Calculated properties

La2CuMnO6 (C2/m)
functional: r2SCAN+U shifted to the HSE06 gap
n_∞: 2.32
ion-clamped dielectric constant: 5.39
RI at 589 nm: 2.42
Δn (long-wavelength limit): 0.079
birefringence (λ = 589 nm): 0.090
Abbe no.: 16